Computed values

RPBE run on diffusion of Cl along the fcc Cu Σ5 (310)[001] symmetric tilt GB (remark: the same calculation in r2SCAN missed its lab check) finished: energy of substitutional Cl relative to the lowest-energy Cl configuration there = 0.10 eV, excess energy of the Cl_Cu–V_Cu defect complex over the most favorable Cl state there = 0.00 eV, relative stability of the Cl interstitial/interstitialcy (energy above the lowest-energy Cl state there) = 0.38 eV